First-principles data

Within DFT (PBE), Zr3Nb3CN5 (Cm) is found to have a volume per atom of 12 Å3/atom.